DFT results

Task: estimate the r2SCAN+rVV10 result for ScAl3 (111) on NaBr (100), fit 2.
Answer: minimum interfacial distance 3.26 angstrom and dipole potential step across the interface 0.821 eV

Q: What does r2SCAN+rVV10 give for ZrAl3 (001) on BeSe (110)?
A: The minimum interfacial distance is 2.56 angstrom and the dipole potential step across the interface is -0.110 eV.

Task: estimate the r2SCAN+rVV10 result for Fm-3m Pb(110) on P63mc AlN(11-20).
Answer: minimum interfacial distance 2.48 angstrom and dipole potential step across the interface -0.0676 eV

Q: What does r2SCAN+rVV10 give for MnIr (112) on YAlO3 (001)?
A: The minimum interfacial distance is 1.86 angstrom and the dipole potential step across the interface is -0.0536 eV.